| Crystal | System | Theory | Remark | Result |
|---|---|---|---|---|
| OH-terminated amorphous HfO2 (6.7 OH nm⁻²) | reaction O-H* + MoO2Br2 → O-MoO2Br* + HBr, 1.19 nm² supercell, gas pressure 10 Pa | transition-state theory on ωB97M-V//r2SCAN+rVV10 | r2SCAN+rVV10 missed its lab check on sticking probabilities; one patch of a glass that a learned potential made; with estimated vibrations | Arrhenius activation energy referenced to the adsorbed state at 250 °C 1.03 eV; log10 of the rate constant from the adsorbed state in s⁻¹ at 250 °C 3.2; log10 of the backward rate constant (s⁻¹) at 250 °C 8.1; log10 of the reaction probability per impingement at T = 250 °C 0.0 |
| bare (110) face of tungsten | reaction C2H3O2* + H2 → AcOH + H* at a full inhibitor layer of acetic acid (bound by AcOH → C2H3O2* + ½ H2; 7.4 per nm²), 1.48 nm² supercell, gas pressure 10 Pa | transition-state theory on optB88-vdW//r2SCAN+rVV10 | r2SCAN+rVV10 missed its lab check on layers' densities and losses | Arrhenius activation energy referenced to the adsorbed state at 250 °C 1.78 eV; log10 of the rate constant from the adsorbed state in s⁻¹ at 250 °C -6.8; log10 of the backward rate constant (s⁻¹) at 250 °C 7.4; Arrhenius activation energy of the gaseous product's desorption step, 250 °C 0.68 eV; log10 of the desorption rate constant of the gaseous product in s⁻¹ at 250 °C 12.0; log10 of the reaction probability per impingement at T = 250 °C -19.2 |
| SiOCH model surface of methylated a-SiO2 (2.8 Si-CH3/nm², 1.4 OH/nm²) | reaction O-H* + Ru(C6H6)(chd) → O-Ru(C6H6)(chd·H)* (Ru(C6H6)(chd) = (benzene)(1,3-cyclohexadiene)ruthenium), 1.45 nm² supercell, gas pressure 10 Pa | transition-state theory on ωB97M-V//r2SCAN+rVV10 | r2SCAN+rVV10 missed its lab check on sticking probabilities; a lower path may exist; one patch of a glass that a learned potential made; the slab may have a lower form | Arrhenius activation energy referenced to the adsorbed state at 250 °C 1.01 eV; log10 of the rate constant from the adsorbed state in s⁻¹ at 250 °C 1.9; log10 of the backward rate constant (s⁻¹) at 250 °C 4.7; lg(rf / s⁻¹) per site, reverse reaction excluded, T = 250 °C -4.4 |
| bare Ru(0001) | reaction [C5H7O2]* + HfCp2Cl2 → Cl* + [C5H7O2]Hf(C5H5)2Cl* (HfCp2Cl2 = dichlorobis(cyclopentadienyl)hafnium) at a full inhibitor layer of acetylacetone (enol) (bound by Hacac → C5H7O2* + ½ H2; 2.5 per nm²), 1.57 nm² cell, gas at 10 Pa | transition-state theory on rev-vdW-DF2//r2SCAN+rVV10 | not checked against measurements; an unconfirmed saddle; with estimated vibrations | Arrhenius activation energy referenced to the adsorbed state at 250 °C 0.92 eV; log10 of the rate constant from the adsorbed state in s⁻¹ at 250 °C 2.7; log10 of the backward rate constant (s⁻¹) at 250 °C -0.1; lg(rf / s⁻¹) per site, reverse reaction excluded, T = 250 °C -3.9 |
| amorphous Si3N4 with 4.3 NH2 and 4.3 NH per nm² | reaction PH3 → PH2* + H* (with the H going to the surface's N, opening one of the surface's Si-N bonds), 1.16 nm² cell, gas at 10 Pa | transition-state theory on ωB97M-V//r2SCAN+rVV10 | r2SCAN+rVV10 missed its lab check on sticking probabilities; an unconfirmed saddle; its edge-sharing tetrahedra may be unusually reactive; one patch of a glass that a learned potential made; the saddle may be that of another motion; the slab has a lower form; with estimated vibrations | Arrhenius activation energy referenced to the adsorbed state at 250 °C 1.10 eV; log10 of the rate constant from the adsorbed state in s⁻¹ at 250 °C 0.3; log10 of the backward rate constant (s⁻¹) at 250 °C 5.8; lg(rf / s⁻¹) per site, reverse reaction excluded, T = 250 °C -7.6 |
| bare (110) face of molybdenum | reaction AcOH → C2H3O* + O* + H* (in which further bonds part too; AcOH = acetic acid), 1.12 nm² supercell, gas pressure 10 Pa | transition-state theory on optB88-vdW//r2SCAN+rVV10 | r2SCAN+rVV10 missed its lab check on sticking probabilities; the adsorbed molecule has a nearly broken bond | Arrhenius activation energy referenced to the adsorbed state at 250 °C 0.37 eV; log10 of the rate constant from the adsorbed state in s⁻¹ at 250 °C 9.6 |
| a-TiO2 (4.1 OH/nm²) after the reaction O-H* + Ru(EtCp)2 → O-Ru(EtCp)* + EtCpH | reaction Ru(EtCp)* + H2 → RuH(EtCp)* + H* (with that H on an atom that held the fragment), 1.46 nm² supercell, gas pressure 10 Pa | transition-state theory on rev-vdW-DF2//r2SCAN+rVV10 | not checked against measurements; includes a rearrangement of the surface; one patch of a glass that a learned potential made; the adsorbed molecule has a nearly broken bond | Arrhenius activation energy referenced to the adsorbed state at 250 °C 0.56 eV; log10 of the rate constant from the adsorbed state in s⁻¹ at 250 °C 7.6; lg(rf / s⁻¹) per site, reverse reaction excluded, T = 250 °C -1.5 |
| bare Cu(111) | reaction RuO4 → RuO3* + O* at a full inhibitor layer of pyridine (bound by pyridine → C5H4N* + ½ H2; 4.7 per nm²), less one molecule per cell,, 1.48 nm² cell, gas at 10 Pa | transition-state theory on optB88-vdW//r2SCAN+rVV10 | not checked against measurements; with estimated vibrations | Arrhenius activation energy referenced to the adsorbed state at 250 °C 0.56 eV; log10 of the rate constant from the adsorbed state in s⁻¹ at 250 °C 7.8; log10 of the backward rate constant (s⁻¹) at 250 °C 10.9; lg(rf / s⁻¹) per site, reverse reaction excluded, T = 250 °C 4.3 |
| amorphous Al2O3 with 7.2 OH per nm² | reaction [C5H7O2]* + Mo(C6H6)2 → [C5H7O2]Mo(C6H6)* + C6H6 at a full inhibitor layer of acetylacetone (enol) (bound by Hacac + OH* → C5H7O2* + H2O; 3.6 per nm²), 1.11 nm² cell, gas at 10 Pa | transition-state theory on rev-vdW-DF2//r2SCAN+rVV10 | not checked against measurements; from a constrained structure, not a true saddle; one patch of a glass that a learned potential made; the slab has a lower form; the top may be a constrained point on the way into the layer; the true top may be higher; with estimated vibrations | Arrhenius activation energy referenced to the adsorbed state at 250 °C 1.90 eV; log10 of the rate constant from the adsorbed state in s⁻¹ at 250 °C -4.9 |
| clean TiN(100) | reaction [C5H7O2]* + TiCl4 → Cl* + [C5H7O2]TiCl3* at a full inhibitor layer of acetylacetone (enol) (bound by Hacac → C5H7O2* + ½ H2; 3.4 per nm²), 1.78 nm² supercell, gas pressure 10 Pa | transition-state theory on rev-vdW-DF2//r2SCAN+rVV10 | not checked against measurements; from a constrained structure, not a true saddle; the adsorbed precursor is ionized, so this holds only at about one per cell; the top may be a constrained point on the way into the layer; with estimated vibrations | Arrhenius activation energy referenced to the adsorbed state at 250 °C 1.93 eV; log10 of the rate constant from the adsorbed state in s⁻¹ at 250 °C -7.1; lg(rf / s⁻¹) per site, reverse reaction excluded, T = 250 °C -12.6 |
| Si(100)-(2×1), with one H on each dimer atom | reaction Si-H* + Ru(dmpd)2 → Si-Ru(dmpd)* + Hdmpd (with further changes of bonds; Ru(dmpd)2 = bis(2,4-dimethylpentadienyl)ruthenium), 1.18 nm² cell, gas at 10 Pa | transition-state theory on HSE06-D3(BJ)//r2SCAN+rVV10 | r2SCAN+rVV10 missed its lab check on sticking probabilities; a lower path may exist; crowded by its periodic images; the saddle may be that of another motion; with estimated vibrations | Arrhenius activation energy referenced to the adsorbed state at 250 °C 1.48 eV; log10 of the rate constant from the adsorbed state in s⁻¹ at 250 °C -4.4; log10 of the backward rate constant (s⁻¹) at 250 °C -2.1; log10 of the reaction probability per impingement at T = 250 °C -15.9 |